Computed values

## a-InGaZnO₄ cooled at a rate of 270 × 10¹² K/s, O atom (bonded to 1 In, 1 Ga and 1 Zn; to 1 In, 2 Ga and 1 Zn without the defect; 3.14 Å from the defect) at an O vacancy (charge +2; the missing O was bonded to 1 In and 2 Zn; nearest metals Zn at 1.9 Å, Zn at 2.3 Å, In at 2.4 Å, Zn at 3.3 Å and In at 3.3 Å)
LAK on r2SCAN geometries results
remark: such values missed their lab check; a learned potential made the glass
electric quadrupole coupling constant C_Q of the O-17 nucleus: 2.87 MHz